trigonal YScAlN3 (P3m1, No. 156), Se replacing N (next to 3 Sc and 3 Y), with 8.33% selenium by DFT (PBE) -> lattice parameter a 3.257 angstrom, lattice parameter c 7.972 angstrom, mean dopant-site bond length (CN = 6) 2.525 angstrom, relative change in mean atomic volume 5.635 %
MgBr2, sheet by hybrid DFT (HSE06) -> valence band maximum below the vacuum level 8.18 eV
rock-salt PbTe(001) surface, 12.9-Å-thick slab by hybrid DFT (HSE06) -> valence band maximum below the vacuum level 4.86 eV; vs measured: PbTe (Fm-3m): ionisation energy 4.9 eV (photoemission threshold)
MgGeN2 (P3m1) by PET-OMat-S (machine-learned potential) -> C44 57.31 GPa, Poisson's ratio (Hill) 0.262, polycrystalline P-wave velocity 7.232 km s⁻¹, transverse wave speed c_T in a polycrystalline solid 4.107 km s⁻¹, elastic Debye temperature θ_D 588.3 K
trigonal Ga2AlN3 (P3m1, No. 156), neutral Ga vacancy defect (site 1 of 2), simulation box of 24 atoms by SCAN -> net magnetic moment of the simulation cell (spin only) 3 Bohr magnetons, maximum local spin moment 0.281 Bohr magnetons
cubic MgCd3O4 (Pm-3m, No. 221) by MACE-MPA-0 (machine-learned potential) -> bulk modulus B_0 127 GPa
Cd2SSe (P3m1), neutral Se vacancy (site 3 of 3), 36-atom cell, from the pure elements by DFT (PBEsol) -> defect formation enthalpy ΔH_f 2.62 eV
monoclinic BiSbAsPO8 (Pm, No. 6) by DFT-LDA -> electron band mass 0.89 m_0
AlSb, neutral Al vacancy defect, simulation box of 32 atoms by DFT (PBE) -> mean radial displacement of the defect's first coordination shell (positive outward) -0.204 angstrom, maximum atomic displacement in the host lattice 0.204 angstrom
tetragonal Sc2AlRu (P4/mmm, No. 123) by DFT (r2SCAN) (remark: doubtful: the cell and its end members may not have kept one structure) -> enthalpy of mixing ΔH_mix from the Pm-3m end members ScRu and ScAl -47.17 meV/atom
PbFCl-type BaFCl, S replacing Cl, 1 of 8 replaced by HSE06@PBE -> calculated largest energy gap near the Fermi level 3.656 eV, calculated energy of the lowest unoccupied state relative to the highest occupied state 1.897 eV, net magnetic moment of the simulation cell (spin only) 1 Bohr magnetons, maximum local spin moment 0.435 Bohr magnetons
trigonal Ta3NbS7Se (P3m1, No. 156), Cl replacing Se, 1 of 4 replaced by PET-OMat-S (machine-learned potential) (remark: doubtful: it includes the strain energy of another functional's geometry) -> substitution energy E_sub -1.08 eV
PtNiSi2 (Pmc21), (010) surface, 11.7 Å film by DFT (r2SCAN) -> vacuum work function 4.73 eV
MnFeP2Te6, 2D slab by DFT (PBE) (remark: doubtful: the cell and its end members may not have kept one structure) -> mixing energy relative to isostructural FePTe3 and MnPTe3 sheets 3.645 meV/atom
Nb2Se3S, 2D slab by DFT (PBEsol) -> vacuum work function 5.68 eV
tetragonal Pb2HfSnO6 (P4mm, No. 99) by DFT (r2SCAN) -> average volume per atom 13.9 Å^3/atom